Computed values

## Zr2MnCaO6 (R3, #146), (01-12) facet
r2SCAN+U results
adsorption energy of NH3 on a metal or metalloid ion: -1.27 eV

## Zn2Mg3Te5 (I-4m2, #119)
HSE06 hybrid DFT results
calculated least direct gap: 2.73 eV

## SnAl2O4 (Ama2, #40)
r2SCAN meta-GGA results
depth of the self-trapped electron's level: 2.14 eV
electron self-trapping energy: 0.61 eV

## CuNb2Si2 (Immm, #71), (011) facet
r2SCAN meta-GGA results
surface energy: 1.98 J/m2

## SnTaTiC (P6_3mc, #186)
r2SCAN meta-GGA results
magnetic moment: 0.00 μB/atom

## TiC2O6 (R-3, #148)
r2SCAN+rVV10 results
density: 2.80 g/cm³
energy above competing phases: 53 meV/atom
cohesive energy: 6.16 eV/atom

## scheelite HfGeO4
r2SCAN meta-GGA results
formation energy: -2.83 eV/atom

## Al2SiS (I-42d)
HSE06 hybrid DFT results
calculated least direct gap: 2.14 eV
density: 2.19 g/cm³
energy above competing phases: 72 meV/atom

## Ca3CdTi8F40 (Cm), (100) surface
r2SCAN meta-GGA results
surface energy: 0.18 J/m2

## CsAsTe2 (C2/c, #15)
r2SCAN+rVV10 results
magnetic moment: 0.00 μB/atom

## PdSi (P2_13, #198)
r2SCAN meta-GGA results
density: 7.88 g/cm³
energy above competing phases: 214 meV/atom
cohesive energy: 4.68 eV/atom
states at Fermi level: 0.22 per eV per atom
experiment: PdSi (MnP type, Pnma): density 7.76 g/cm³

## WRh (Pmma), (001) surface
RPBE results
remark: on (001), next to Rh and W
barrier to splitting adsorbed N2 in RPBE: 1.24 eV
barrier to splitting gaseous N2 in RPBE: 1.17 eV
energy of N2's fragments side by side in RPBE: 0.76 eV
transition-state energy for splitting N2 in RPBE: 1.172 eV

## Al4GaSb5 (Imm2, #44)
an optimally tuned hybrid (PBE-based, with a spin-orbit correction) results
calculated excess of the least direct gap over the band gap, by the optimally tuned hybrid: 0.33 eV

## NaKS3 (Cmc2_1, #36)
r2SCAN meta-GGA results
electronic permittivity by r2SCAN: 3.91

## Fe2Ge3O8 (P4_332, #212)
HSE06 hybrid DFT results
volume: 11.0 Å³/atom

## Ti4CeN6 (Cmcm, #63), neutral nitrogen vacancy
r2SCAN meta-GGA results
change of the net moment by a vacancy: 0.00 μB

## Tl2Au2P2Se6 (C2/m)
HSE06 hybrid DFT results
calculated band gap: 1.73 eV

## Ga3Ti5 (P6_3/mcm, #193)
r2SCAN+rVV10 results
bulk modulus: 129 GPa

## V2Ti3Si3 (P6_3/mcm, #193)
r2SCAN, with faces that a learned potential relaxed and DFT didn't results
formation energy of a 5 nm particle, from slabs that a learned potential relaxed and DFT didn't: -0.499 eV per atom

## Cd2AsCl2 (P2_1/c, #14), (11-1) facet
band alignment (HSE06, as a correction to r2SCAN+rVV10) results
limiting margin for splitting neutral water by HSE06 at the most stable face: 0.13 eV

## Mn4TbSi2 (Cmmm, #65)
r2SCAN meta-GGA results
mean energy of a set of vacancies: 1.95 eV

## HgAg2GeSe2S2 (C2, #5), neutral selenium vacancy, Se-rich
r2SCAN+rVV10 results
formation energy: 1.54 eV

## Cu3AsSe4 (Pmn2_1, #31), neutral copper vacancy, Cu-rich
r2SCAN meta-GGA results
formation energy: 0.33 eV

## LuO2H (R-3m, #166)
HSE06 hybrid DFT results
calculated least direct gap: 5.65 eV
calculated band gap with spin-orbit coupling: 5.57 eV
density: 7.49 g/cm³
energy above competing phases: 87 meV/atom

## ZnBe2Rh2 (I4/mmm, #139), (110) facet
the study of adsorption in HSE06+D4 (starting from r2SCAN's structures) results
adsorption energy of H by HSE06+D4: -0.53 eV
adsorption energy of CO by HSE06+D4: -1.963 eV
adsorption energy of H less that of CO by HSE06+D4: 1.43 eV

## Au2PdTi (Pmmn, #59), (001) facet
r2SCAN meta-GGA results
adsorption energy of whole H2O in r2SCAN: -0.69 eV

## LaIr2Ge2 (P4/nmm)
r2SCAN, from the Fermi surface results
mean plasma frequency: 3.85 eV

## CdMgSi2As4 (I-4, #82), start: r²SCAN
G₀W₀@r2SCAN results
least direct gap by G0W0 from r2SCAN: 2.12 eV
excess of the least direct gap over the band gap by G0W0 from r2SCAN: 0.03 eV

## VCr3O6 (R3, #146)
r2SCAN+U results
magnetic moment: 0.10 μB/atom

## Ca4Sb2O9 (P-3c1)
HSE06 hybrid DFT results
calculated least direct gap: 4.94 eV

## Hf7N8 (P-1), (212) surface
r2SCAN meta-GGA results
remark: on (212), O next to Hf, H to Hf and N
barrier to splitting adsorbed H2O in r2SCAN: 0.10 eV
transition-state energy for splitting H2O in r2SCAN: -0.845 eV

## V16Se15Br (Cm, #8)
r2SCAN meta-GGA results
volume: 18.6 Å³/atom